Simulation summary

crystal  system  theory  remark  result
InGaZnO4 (R3m) with Zr on 6.25% of the In sites (7.7×10²⁰ cm⁻³)  crystal with Ga and Zn in separate layers, periodic array of neutral dopants, at the undoped r2SCAN lattice, no spin-orbit coupling  LAK on r2SCAN geometries  the same calculation in HSE06 missed its lab check  Fermi level above the valence band edge 2.970 eV; rise of the absorption edge 1.001 eV; optical effective mass of the electrons 0.397 m_e; unscreened plasma energy 1.63 eV
bismuth-doped germanium (Fd-3m) with a substitutional dopant concentration of 3.4×10²⁰ cm⁻³ (0.781 at.%)  periodic dopants in charge state q = 0, undoped lattice parameters from r2SCAN, w/o SOC, CB edge taken as Ec(L)  DFT (r2SCAN)  the same calculation in HSE06 missed its lab check; the sampled k-points may miss some valleys  Fermi level above the valence band edge 0.716 eV; rise of the absorption edge 0.351 eV; optical effective mass of the electrons 0.149 m_e; unscreened plasma energy 1.78 eV
F-43m InP with [Se_P] = 1.2×10²¹ cm⁻³ (6.25% of P sites)  periodically repeated neutral impurity, at the pure host's r2SCAN+rVV10 lattice constants, SOC not included  LAK on r2SCAN geometries  the same calculation in HSE06 missed its lab check; the sampled k-points may miss some valleys  Fermi level above the valence band edge 2.464 eV; rise of the absorption edge 0.964 eV; optical effective mass of the electrons 0.323 m_e; unscreened plasma energy 2.29 eV
SnO2 (P42/mnm) with Ta on 4.17% of the Sn sites (1.1×10²¹ cm⁻³)  periodic array of neutral dopants, at the undoped r2SCAN lattice, no spin-orbit coupling  DFT (r2SCAN)  the same calculation in HSE06 missed its lab check; the Fermi level is uncertain  Fermi level above the valence band edge 3.146 eV; rise of the absorption edge 1.552 eV
SiC (polytype 4H, P63mc) with 3.8×10²⁰ cm⁻³ of P impurities at 0.781% occupancy of the Si sublattice  charge-neutral periodic doping, quasicubic site bonded to 4 carbon atoms, cell fixed to the undoped r2SCAN lattice, dopant site symmetry 3m, no spin-orbit interaction  TASK on r2SCAN geometries  the same calculation in HSE06 missed its lab check; another form is close in energy, and other methods may prefer it  Fermi level above the valence band edge 3.171 eV; optical effective mass of the electrons 0.390 m_e; unscreened plasma energy 1.16 eV
InAs (F-43m) with Sn on 3.12% of the In sites (5.6×10²⁰ cm⁻³)  periodic array of neutral dopants, at the undoped r2SCAN+rVV10 lattice, no spin-orbit coupling  DFT (r2SCAN)  the same calculation in HSE06 missed its lab check; the Fermi level is uncertain; the sampled k-points may miss some valleys  Fermi level above the valence band edge 1.377 eV; rise of the absorption edge 1.361 eV
Sb-doped Si3Ge (P-4m2, 1.5×10²¹ cm⁻³, 4.17% of Si sites substituted)  ordered alloy, periodic array of neutral dopants, site beside 2 Si and 2 Ge, at the undoped r2SCAN lattice, site symmetry mm2, no spin-orbit coupling  TASK on r2SCAN geometries  the same calculation in HSE06 missed its lab check; another form is close in energy, and other methods may prefer it; the sampled k-points may miss some valleys  Fermi level above the valence band edge 1.306 eV; optical effective mass of the electrons 0.458 m_e; unscreened plasma energy 2.13 eV
O-site-doped ZnO (P63mc, [Br]/([Br]+[O]) = 2.78%, N_Br = 1.2×10²¹ cm⁻³)  periodic neutral impurities, r2SCAN lattice of the undoped host, spin-orbit coupling neglected  LAK on r2SCAN geometries  the same calculation in HSE06 missed its lab check  Fermi level above the valence band edge 2.662 eV; rise of the absorption edge 1.335 eV; optical effective mass of the electrons 0.468 m_e; unscreened plasma energy 1.86 eV
C2/m β-Ga2O3 with 8.33% Ge-for-Ga substitution (3.2×10²¹ dopants per cm³)  uncharged dopants in a regular array, each next to 4 oxygen atoms, r2SCAN lattice as before doping, mirror-only site symmetry, SOC ignored  LAK on r2SCAN geometries  the same calculation in HSE06 missed its lab check; another form is close in energy, and other methods may prefer it; the Fermi level is uncertain  Fermi level above the valence band edge 4.791 eV; rise of the absorption edge 1.558 eV
InAs (F-43m) with S on 1.56% of the As sites (2.8×10²⁰ cm⁻³)  periodic array of neutral dopants, at the undoped r2SCAN+rVV10 lattice, no spin-orbit coupling  TASK on r2SCAN geometries  the same calculation in HSE06 missed its lab check; the sampled k-points may miss some valleys  Fermi level above the valence band edge 1.765 eV; rise of the absorption edge 1.209 eV; optical effective mass of the electrons 0.263 m_e; unscreened plasma energy 1.21 eV
In2O3:H (Ia-3, [H] = 9.5×10²⁰ cm⁻³, 2.08% of O sites)  periodic neutral impurities, r2SCAN lattice of the undoped host, spin-orbit coupling neglected  LAK on r2SCAN geometries  the same calculation in HSE06 missed its lab check  Fermi level above the valence band edge 3.131 eV; rise of the absorption edge 1.229 eV; optical effective mass of the electrons 0.440 m_e; unscreened plasma energy 1.73 eV
InP (F-43m) with Si on 1.56% of the In sites (3.1×10²⁰ cm⁻³)  periodic array of neutral dopants, at the undoped r2SCAN+rVV10 lattice, no spin-orbit coupling  DFT (r2SCAN)  the same calculation in HSE06 missed its lab check; the Fermi level is uncertain; the sampled k-points may miss some valleys  Fermi level above the valence band edge 1.873 eV; rise of the absorption edge 0.871 eV
SiGe (F-43m) with Sb on 0.926% of the Ge sites (2.2×10²⁰ cm⁻³)  ordered alloy, periodic array of neutral dopants, at the undoped r2SCAN lattice, no spin-orbit coupling  DFT (r2SCAN)  the same calculation in HSE06 missed its lab check  Fermi level above the valence band edge 0.870 eV; optical effective mass of the electrons 0.325 m_e; unscreened plasma energy 0.960 eV
heavily phosphorus-doped 3C-SiC (F-43m, doping concentration 3.0×10²¹ cm⁻³, 6.25% C-site substitution)  periodic neutral impurities, r2SCAN lattice of the undoped host, spin-orbit coupling neglected  LAK on r2SCAN geometries  the same calculation in HSE06 missed its lab check; the Fermi level is uncertain  Fermi level above the valence band edge 2.672 eV
F-43m SiGe containing 3.7×10²⁰ cm⁻³ of Bi_Si defects (1.56% of Si sites)  periodically doped ordered alloy, neutral impurities, r2SCAN cell parameters from before doping, excluding SOC  HSE06 on r2SCAN geometries  this method missed its lab check  Fermi level above the valence band edge 1.190 eV; optical effective mass of the electrons 0.340 m_e; unscreened plasma energy 1.22 eV
bismuth-doped germanium (Fd-3m) with a substitutional dopant concentration of 6.8×10²⁰ cm⁻³ (1.56 at.%)  periodic dopants in charge state q = 0, undoped lattice parameters from r2SCAN, w/o SOC, CB edge taken as Ec(L)  LAK on r2SCAN geometries  the same calculation in HSE06 missed its lab check; the sampled k-points may miss some valleys  Fermi level above the valence band edge 1.064 eV; rise of the absorption edge 0.306 eV; optical effective mass of the electrons 0.189 m_e; unscreened plasma energy 2.23 eV
Si3Ge (P-4m2 phase) in which phosphorus substitutes for 6.25% of the germanium (7.5×10²⁰ P atoms per cubic centimeter)  periodically doped ordered alloy, neutral impurities, r2SCAN cell parameters from before doping, excluding SOC  TASK on r2SCAN geometries  the same calculation in HSE06 missed its lab check; the sampled k-points may miss some valleys  Fermi level above the valence band edge 1.203 eV; optical effective mass of the electrons 0.440 m_e; unscreened plasma energy 1.54 eV
heavily doped InGaZnO4 (R3m) in which 1.4×10²¹ titanium atoms per cm³ replace 11.1% of the zinc atoms  crystalline, Ga and Zn in distinct layers, ordered neutral dopants, lattice constants fixed at pristine r2SCAN values, SOC neglected  TASK on r2SCAN geometries  the same calculation in HSE06 missed its lab check; the Fermi level is uncertain  Fermi level above the valence band edge 4.029 eV; rise of the absorption edge 1.369 eV
ZnO (P63mc) with Sb on 2.78% of the Zn sites (1.2×10²¹ cm⁻³)  periodic array of neutral dopants, at the undoped r2SCAN lattice, site symmetry 3m, no spin-orbit coupling  TASK on r2SCAN geometries  the same calculation in HSE06 missed its lab check; another form is close in energy, and other methods may prefer it  Fermi level above the valence band edge 3.130 eV; rise of the absorption edge 1.204 eV; optical effective mass of the electrons 0.551 m_e; unscreened plasma energy 1.72 eV
heavily doped InGaZnO4 (R3m) in which 1.4×10²¹ titanium atoms per cm³ replace 11.1% of the gallium atoms  crystalline, Ga and Zn in distinct layers, ordered neutral dopants, lattice constants fixed at pristine r2SCAN values, SOC neglected  HSE06 on r2SCAN geometries  this method missed its lab check  Fermi level above the valence band edge 4.277 eV; rise of the absorption edge 1.295 eV; optical effective mass of the electrons 0.494 m_e; unscreened plasma energy 1.95 eV
heavily doped InGaZnO4 (R3m) in which 3.1×10²¹ hafnium atoms per cm³ replace 25% of the gallium atoms  crystalline, Ga and Zn in distinct layers, ordered neutral dopants, lattice constants fixed at pristine r2SCAN values, SOC neglected  DFT (r2SCAN)  the same calculation in HSE06 missed its lab check; the Fermi level is uncertain  Fermi level above the valence band edge 3.844 eV; rise of the absorption edge 2.099 eV
P6₃mc phase of ZnO with 2.08% of its zinc atoms replaced by gallium (8.8×10²⁰ cm⁻³)  periodic neutral impurities, r2SCAN lattice of the undoped host, spin-orbit coupling neglected  LAK on r2SCAN geometries  the same calculation in HSE06 missed its lab check  Fermi level above the valence band edge 2.449 eV; rise of the absorption edge 1.103 eV; optical effective mass of the electrons 0.438 m_e; unscreened plasma energy 1.67 eV
Si3Ge (P-4m2) with As on 0.694% of the Si sites (2.5×10²⁰ cm⁻³)  ordered alloy, periodic array of neutral dopants, site beside 2 Si and 2 Ge, at the undoped r2SCAN lattice, site symmetry mm2, no spin-orbit coupling  LAK on r2SCAN geometries  the same calculation in HSE06 missed its lab check; another form is close in energy, and other methods may prefer it; the sampled k-points may miss some valleys  Fermi level above the valence band edge 1.144 eV; optical effective mass of the electrons 0.453 m_e; unscreened plasma energy 0.874 eV
InGaZnO4 (R3m) with Sn on 4% of the In sites (4.9×10²⁰ cm⁻³)  crystal with Ga and Zn in separate layers, periodic array of neutral dopants, at the undoped r2SCAN lattice, no spin-orbit coupling  TASK on r2SCAN geometries  the same calculation in HSE06 missed its lab check  Fermi level above the valence band edge 3.299 eV; rise of the absorption edge 0.637 eV; optical effective mass of the electrons 0.373 m_e; unscreened plasma energy 1.35 eV